[transition-state theory on HSE06-D3(BJ)//r²SCAN+rVV10] hydroxylated monoclinic HfO2(-111), with 2.3 terminal OH and 2.3 bridging OH per nm², reaction [C6H6N]* + HfCl4 → Cl* + [C6H6N]HfCl3 at a full inhibitor layer of aniline (bound by aniline + OH* → C6H6N* + H2O; 4.6 per nm²), 1.31 nm² cell, gas at 10 Pa (remark: not checked against measurements; a higher saddle may lie on the way; an unconfirmed saddle; with estimated vibrations): Arrhenius activation energy referenced to the adsorbed state at 250 °C = 2.65 eV, log10 of the surface reaction rate constant relative to the adsorbed state, k in s⁻¹, T = 250 °C = -14.3, log k_b (base 10, backward reaction, s⁻¹) at 250 °C = -12.8, log10 of the reactive sticking probability at 250 °C = -27.4
[transition-state theory on optB88-vdW//r²SCAN+rVV10] a-SiO2 with an OH site density of 4.1 sites/nm², reaction O-H* + NiCp2 → O-Ni(C5H5)* + CpH (NiCp2 = bis(cyclopentadienyl)nickel), 1.45 nm² cell, gas at 10 Pa (remark: r2SCAN+rVV10 missed its lab check on sticking probabilities; one patch of a glass that a learned potential made; the adsorbed and transition states count from slightly different forms of the surface; the reference surface relaxed to a lower form; the slab has a lower form): Arrhenius activation energy referenced to the adsorbed state at 250 °C = 0.90 eV, log10 of the surface reaction rate constant relative to the adsorbed state, k in s⁻¹, T = 250 °C = 3.7